Simulation summary

gas-phase reaction HfI4 + Si(NH2)4 → Hf(NHSi(NH2)3)I3 + HI, second reactant: a molecular model of an amino group; surface modeled: silicon nitride / PBE0-D3(BJ)//ωB97X-D3(BJ) (remark: not checked against measurements; another of the model's groups binds in the highest saddle, which may lie too low) / activation enthalpy at 298 K (from separated reactants, singlet path): -18.3 kJ/mol
gas-phase reaction Mo(NEtMe)5 → Mo(NHMe)(NEtMe)4 + C2H4 / PBE0-D3(BJ) (remark: not checked against measurements) / reaction enthalpy at 298 K: 77.5 kJ/mol / reaction entropy at 298 K and 1 bar: 158 J/(mol K)
bare Ru(0001), reaction C4H9S* + NH3 → BuSH + NH2* at a full inhibitor layer of butanethiol (bound by BuSH → C4H9S* + ½ H2; 5.7 per nm²), 1.57 nm² cell, gas at 10 Pa / transition-state theory on r²SCAN+rVV10 (remark: this method missed its lab check on layers' densities and losses; a higher saddle may lie on the way) / log10 of the reverse rate constant in s⁻¹ (250 °C): 10.3 / log10 of the reaction probability per collision (250 °C): -15.5
GaAs (gallium(III) arsenide) (space group F-43m, No. 216), As on Ga's site at the As core of the 90° Shockley partial, Burgers vector 1/6⟨112⟩, line along ⟨110⟩, glide plane (111), core structure: glide set, with the double-period reconstruction, one defect per 16.0 Å of line / HSE06 on r²SCAN geometries (remark: not checked against measurements) / most stable charge state (at the core, Fermi level at mid-gap): -2 e / most stable charge state (in the bulk, Fermi level at mid-gap): 1 e / transition level above the bulk valence band (+2/+1, in the bulk): 0.50 eV / transition level above the bulk valence band (+1/0, in the bulk): 0.86 eV
InGaZnO4 (R3m) with Lu on 25% of the Zn sites (3.1×10²¹ cm⁻³), crystal with Ga and Zn in separate layers, periodic array of neutral dopants, at the undoped r2SCAN lattice, no spin-orbit coupling / r2SCAN (remark: the same calculation in HSE06 missed its lab check) / optical effective mass along c (undoped host with as many electrons in rigid bands): 1.01 m_e / optical effective mass perpendicular to c (undoped host with as many electrons in rigid bands): 0.561 m_e
gas-phase ligand exchange Cu(iPr-amd) + AlH(CH3)2 → CuH + Al(iPr-amd)(CH3)2, iPr-amd: N,N'-diisopropylacetamidinate / PW6B95-D3(BJ)//ωB97X-D3(BJ) (remark: not checked against measurements) / reaction enthalpy at 298 K: -149.1 kJ/mol
Si(110) slab with H atoms on the remaining surface sites, gain peak (mostly the Si-H stretch of SiH bonded to three Si) in the infrared difference spectrum (after less before, reacting groups only, field normal to the surface, 20 cm-1 line width) of the step Cl* + H* → HCl(g) (at two bonded surface atoms (Ge-Cl and Ge-H)), 1.3 nm² supercell / r²SCAN+rVV10 (remark: the product may have lower forms) / harmonic wavenumber: 2140 cm-1
bare rutile TiO2(110), etch step *TiBr + HBr(g) → *TiBr-Br + H (on 1 O) (HBr splitting its H-Br bond; once the site has reacted with 1 HBr), 1.15 nm² cell / RPBE//r²SCAN+rVV10 (remark: not checked against measurements; a barrierless path may exist; a higher saddle may lie on the way; a lower path may exist; other bonds change too; sensitive to the slab's thickness; the product isn't quite the equation's; the saddle covers only a later part of the step; the saddle covers only part of the step) / reverse barrier: 0.14 eV
MoP (space group P-6m2), free-standing 0.92 nm diameter [10-10] nanowire, 26 atoms per repeat, as Mo13P13 / RPBE on rescaled r²SCAN geometries (remark: not checked against measurements) / excess energy over the bulk crystal (0 K): 0.885 eV/atom / excess energy per nominal surface area (0 K): 2.24 J/m²
amorphous InGaZnO4, Ga atom (bonded to 4 O; 3.71 Å from the defect) at an O vacancy holding two H (charge +2; as one H on metal and a hydroxyl; the missing O was bonded to 2 Ga and 1 Zn; nearest metals Ga at 1.8 Å, Ga at 1.9 Å, Zn at 2.5 Å, Zn at 3.9 Å and Ga at 3.9 Å) / LAK on r²SCAN geometries (remark: such values missed their lab check; a learned potential made the glass; the sign means little, as η is near 1) / quadrupole coupling C_Q of ⁷¹Ga: 12.7 MHz
Cu (copper) (space group Fm-3m, No. 225), Cl substituting for Cu at the unstable stacking fault for 1/6[11-2] slip on (111) / RPBE on r²SCAN geometries (remark: not checked against measurements) / segregation energy (on the site nearest the fault plane, negative if bound): -0.185 eV
the gas-phase dissociative ionization e⁻ + NiOCl → NiO⁺ + Cl + 2 e⁻ / CCSD(T)//ωB97X-D3(BJ) (remark: not checked against measurements; some of this molecule's thresholds have a large triples correction) / thermochemical threshold energy at 0 K: 12.74 eV
Si–O bond cleavage by HF in the low-k organosilicate cluster model Si(CH3)(OH)2-OSi(OH)3 in aqueous solution, 3 additional explicit water molecules, 1 M etchant, associative mechanism / ωB97M-V/SMD//B3LYP-D4 (remark: this method missed its lab check) / electronic energy of the reactant complex relative to the separated reactants: -56.0 kJ/mol / electronic energy of the first transition state relative to the separated reactants (Si-F forms): 2.5 kJ/mol / electronic energy of the intermediate relative to the separated reactants (adduct): -20.3 kJ/mol / electronic energy of the second transition state relative to the separated reactants (Si-O breaks and H transfer): -13.9 kJ/mol / electronic energy of the product complex relative to the separated reactants: -65.4 kJ/mol
bare 4H-SiC(11-20), recoil ejection of C from the surface, single trajectory, topmost C bonded to 3 Si atoms of the slab and given 10.97 eV of kinetic energy along the outward normal, 1.07 nm² supercell, T = 0 K / r²SCAN molecular dynamics / force pulling the C back (at 4.13 fs): 3.77 eV/Å / force pulling the C back (at 8.68 fs): 5.44 eV/Å / force pulling the C back (at 13.15 fs): 5.29 eV/Å / force pulling the C back (at 19.85 fs): 2.29 eV/Å / force pulling the C back (at 27.96 fs): 1.98 eV/Å / force pulling the C back (at 39.42 fs): 1.26 eV/Å
loss of Cl⁻ from ZrH2Cl on gas-phase electron attachment to leave neutral ZrH2 / ωB97M-V//ωB97X-D3(BJ) (remark: not checked against measurements; a structure keeps a stray imaginary mode) / thermochemical threshold energy at 0 K: 1.77 eV
Mo5Si3 (space group I4/mcm), (110) surface, outer planes as cut: Si2/Mo2/Si/Mo2 at depths of 0.0/1.0/1.1/2.1 Å, axes: 9.7 × 9.7 × 4.9 Å / optB88-vdW//rev-vdW-DF2 (remark: not checked against measurements) / work function: 4.96 eV